Simulation summary

* Tm-Au compound TmAu2 in I4/mmm, geometry: r2SCAN: RPA heat of formation -0.90 eV atom⁻¹
* wurtzite-stannite copper cadmium germanium sulfide in Pmn2_1: vdW-DF-cx heat of formation -0.43 eV atom⁻¹
* C15 ZrCr2 in Fd-3m: vdW-DF2 heat of formation -0.04 eV atom⁻¹
* thallium arsenic selenide in R3m: GGA-PBE heat of formation -0.32 eV atom⁻¹
* Bi2Mo3O12 in P21/c: HSE heat of formation -1.72 eV atom⁻¹
* cesium palladium selenide Cs2PdSe8 in I4_1/acd: r2SCAN+D4 heat of formation -0.57 eV atom⁻¹
* L12-ordered CrPt3: revPBE heat of formation -0.27 eV atom⁻¹
* Bi2Mo2O9 in P21/c: optB88-vdW heat of formation -1.94 eV atom⁻¹
* cubic CsSnCl3 in Pm-3m: rVV10 heat of formation -1.65 eV atom⁻¹
* KInSe2 in C2/c: r2SCAN+rVV10 heat of formation -1.10 eV atom⁻¹
* niobium triselenide in P2_1/m: HSEsol heat of formation -0.82 eV atom⁻¹
* mixed-valence perovskite CsAuCl3: PBE+D3 heat of formation -1.17 eV atom⁻¹